CHC* dissociation to C2* and H* on C54-phase TiSi2(131) with mixed Si/Ti termination (indexed with a < b < c) was studied in rev-vdW-DF2 (remark: not checked against measurements), where its reaction energy with each species adsorbed separately equals 0.15 eV. Within HSE06-D3(BJ)//r2SCAN+rVV10, the ligand transfer F* + Al(CH3)3 → CH3* + AlF(CH3)2, which hands CH3 to a top Hf atom (originally bonded to 6 F; already with 2 CH3 in place of as many F) on HfF4(100) (1.52 nm² cell) (remark: not checked against measurements; the ligand ends on another atom; the product has a lower form) is found to have a ΔE (separated reactants → separated products) of 1.33 eV. Within HSE06-D3(BJ)//r2SCAN+rVV10, the etch step (*Ge)(*GeH)2GeH + Cl2(g) → (*Ge)(*GeH)GeHCl + *GeHCl (Cl2 breaking the Ge-Ge chain bond) on Ge(110) surface with each topmost Ge atom bonded to one H atom (1.36 nm² surface cell) (remark: not checked against measurements) is found to have an energy of the product state with respect to the non-interacting reactants of -1.83 eV. Within optB88-vdW//rev-vdW-DF2, the elementary step acac* → CH3C(O)CHC(CH2)O* + H* on RuAl(110) terminated by both Al and Ru (acac: acetylacetonate) (remark: not checked against measurements) is found to have a reaction energy with each species adsorbed separately of -0.11 eV. The etch step (*N)3Si(NH2) + HF(g) + HF(g) → (*N)3SiF + HF(g) + NH3(g) (HF replacing NH2, with a second HF as the proton's relay) on amorphous Si3N4 with 4.3 NH2 and 4.3 NH per nm² (1.16 nm² cell, Si site starting with 1.73, 1.73, 1.79 and 1.79 Å bonds to N) was studied in r2SCAN+rVV10 (remark: not checked against measurements; its edge-sharing tetrahedra may be unusually reactive; one patch of a glass that a learned potential made; one site of one small amorphous model; the surface is metastable, as it has a lower form), where its ΔE (separated reactants → separated products) equals -1.09 eV, its final-state energy before desorption, relative to the separated reactants equals -2.05 eV and its energy change on desorption of both gaseous products equals 0.95 eV. Within RPBE//r2SCAN+rVV10, the etch step *OH + *OH → *O + H2O(g) (H2O forming from OH and a neighbouring OH; once the site has reacted with 2 HCl) on bare (110)-oriented rutile GeO2 surface (1.07 nm² surface cell) (remark: not checked against measurements; other bonds change too; sensitive to the slab's thickness; the initial surface may have a lower form) is found to have a reaction energy (to the separated products, at the best site found) of 1.40 eV. Within r2SCAN on r2SCAN+rVV10 geometries, the reaction Ge-Se + H2 → Ge-H + H-Se of one molecule with one Ge-Se bond in GeSe (amorphous) (a 2.4 Å bond chosen as representative, in a 96° Ge–Se–Ge bridge, with 2 Se and 2 Ge on the attacked Ge and 2 Ge on the leaving Se) (remark: the same calculation in r2SCAN+rVV10 missed its lab check on reaction energies; a learned potential made the glass) is found to have a reaction energy relative to the gas-phase molecule and the pristine glass (negative = exothermic) of 1.20 eV. The etch step *NiI + *I → NiI2(g) (the Ni is an adatom, and takes I from the terrace) on Ni(111) with a terrace I density of 1.2 per nm² (0.83 nm² surface cell) was studied in RPBE//r2SCAN+rVV10 (remark: not checked against measurements), where its E_rxn to the adsorbed product state equals -0.27 eV. the reaction Al(N(CH3)2)(acac)* → Al(acac)* + N(CH3)2* on Al/Cu-terminated η2-CuAl(001) (axes b < c < a) (acac: acetylacetonate) was studied in rev-vdW-DF2 (remark: this method puts whole depositions too far uphill), where its reaction energy with each species adsorbed separately equals 0.54 eV. The reaction P-O + H2S → P-SH + H-O of one molecule with one P-O bond in Si32P4O74 model of phosphosilicate glass with one phosphorus atom per eight silicon atoms (lowest value found among bonds of this type) was studied in rev-vdW-DF2 on r2SCAN+rVV10 geometries (remark: the same calculation in r2SCAN+rVV10 missed its lab check on reaction energies; the glass is a bond-switching model), where its reaction energy relative to the gas-phase molecule and the pristine glass (negative = exothermic) equals -0.18 eV. The etch step *WO + *F → WOF(g) (the W is an adatom, and takes F from the terrace) on W(110) with a terrace F density of 0.9 per nm² (1.13 nm² surface cell) was studied in rev-vdW-DF2//r2SCAN+rVV10 (remark: not checked against measurements), where its E_rxn to the adsorbed product state equals -0.93 eV and its E(adsorbed product, lowest form found) − E(reactant state) equals -1.03 eV. Within rev-vdW-DF2, H transfer to the surface (SiHCl3* → SiCl3* + H*) on the Si-terminated Mo3Si(110) slab with a preadsorbed F layer of 14.8 atoms nm⁻² (surface cell area 1.35 nm²) (remark: not checked against measurements; the surface itself rearranges; the layer rearranges into a lower form than its reference; the layer rearranges into a higher form than its reference, and a lower one may exist; the layer has a lower arrangement that the search missed; may include a further rebuilding of the surface) is found to have a reaction energy with each species adsorbed separately of -0.02 eV. cyclo[CH2CH2CH2CHCH]* → cyclo[CH2CH2CHCHCH]* + H* on the Al-terminated (10-11) surface of Ni2Al3 was studied in r2SCAN+rVV10//rev-vdW-DF2 (remark: not checked against measurements), where its reaction energy with each species adsorbed separately equals -0.01 eV. scission of surface-bound CHC(O)CO into surface-bound CHCO and CO on Ir(100) was studied in rev-vdW-DF2 (remark: not checked against measurements), where its reaction energy with each species adsorbed separately equals -1.41 eV. Within HSE06-D3(BJ)//r2SCAN+rVV10, the etch step (*As)2(*AsH)InF → the surface without it + InF(g) (InF leaving; once the site has reacted with 1 HF) on pristine InAs(110) surface (1.57 nm² surface cell) (remark: not checked against measurements; it's only for a move to another site) is found to have an E_rxn to the adsorbed product state of 1.60 eV. the elementary step CH2C(O)O* + O* → CHC(O)O* + OH* on Rh(100) was studied in r2SCAN+rVV10//rev-vdW-DF2 (remark: not checked against measurements), where its reaction energy with each species adsorbed separately equals 0.24 eV.